First-principles data

crystal & symmetry & method & result & expt. \\
\hline
CuGe4Lu3NiY3 & No. 13 & DFT-r2SCAN & mass per unit volume 7.73 g cm⁻³; ΔE vs. competing phases 96 meV/atom; cohesive energy of the solid 4.86 eV/atom; DOS at the Fermi level 0.54 per eV per atom & - \\
Cu3Er8Os5 & No. 123 & DFT-r2SCAN & mass per unit volume 13.37 g cm⁻³; ΔE vs. competing phases 33 meV/atom; DOS at the Fermi level 0.37 per eV per atom & - \\
brookite (titania) & - & DFT-r2SCAN & mass per unit volume 4.12 g cm⁻³; ΔE vs. competing phases -146 meV/atom; cohesive energy of the solid 6.78 eV/atom & density 4.17 g/cm³ (brookite, given as relative density); TiO2 (phase not stated): cohesive energy 456 kcal/mol (total bonding energy per mole of formula units) \\
L12 HfAl3 & Pm-3m & DFT-r2SCAN & mass per unit volume 6.43 g cm⁻³; ΔE vs. competing phases 30 meV/atom; cohesive energy of the solid 4.69 eV/atom; DOS at the Fermi level 0.41 per eV per atom & HfAl3 (I4/mmm): density 6.31 g/cm³ (X-ray) \\
BaFe2O12Sr3Ti2 & No. 123 & r2SCAN+U & mass per unit volume 5.56 g cm⁻³; ΔE vs. competing phases 16 meV/atom; DOS at the Fermi level 0.07 per eV per atom & - \\
RuC16S7F48 & Cm & r2SCAN+rVV10 & mass per unit volume 2.50 g cm⁻³; ΔE vs. competing phases 579 meV/atom; cohesive energy of the solid 3.85 eV/atom & - \\
Ag3O4Zn & No. 166 & r2SCAN+rVV10 & mass per unit volume 5.32 g cm⁻³; ΔE vs. competing phases 202 meV/atom; cohesive energy of the solid 3.18 eV/atom & - \\
HoWO4Br & P-1 & DFT-r2SCAN & mass per unit volume 6.61 g cm⁻³; ΔE vs. competing phases -10 meV/atom & - \\
Ni5Si3 & Pmmn & DFT-r2SCAN & mass per unit volume 7.27 g cm⁻³; ΔE vs. competing phases 30 meV/atom; cohesive energy of the solid 5.13 eV/atom; DOS at the Fermi level 0.21 per eV per atom & - \\
Al2Mg2N4Sr & No. 83 & DFT-r2SCAN & mass per unit volume 3.69 g cm⁻³; cohesive energy of the solid 4.78 eV/atom & - \\
Sc6Pd7Al16 & Fm-3m & DFT-r2SCAN & mass per unit volume 4.96 g cm⁻³; ΔE vs. competing phases 81 meV/atom; cohesive energy of the solid 4.50 eV/atom; DOS at the Fermi level 0.55 per eV per atom & - \\
La2Th & No. 191 & r2SCAN+rVV10 & mass per unit volume 8.33 g cm⁻³; ΔE vs. competing phases 53 meV/atom; cohesive energy of the solid 4.89 eV/atom; DOS at the Fermi level 1.26 per eV per atom & - \\
AlNZr2 & No. 63 & DFT-r2SCAN & mass per unit volume 5.84 g cm⁻³; ΔE vs. competing phases 53 meV/atom; cohesive energy of the solid 6.15 eV/atom; DOS at the Fermi level 0.37 per eV per atom & - \\
Cl4OU & No. 87 & DFT-r2SCAN & mass per unit volume 3.81 g cm⁻³; ΔE vs. competing phases 21 meV/atom; cohesive energy of the solid 4.33 eV/atom & - \\
IrReSi2 & No. 4 & DFT-r2SCAN & mass per unit volume 13.18 g cm⁻³; ΔE vs. competing phases 105 meV/atom; cohesive energy of the solid 6.43 eV/atom; DOS at the Fermi level 0.09 per eV per atom & - \\
monoclinic gallium(II) telluride & No. 12 & DFT-r2SCAN & mass per unit volume 5.10 g cm⁻³; ΔE vs. competing phases -96 meV/atom; cohesive energy of the solid 2.99 eV/atom & density 5.44 g/cm³ (monoclinic) \\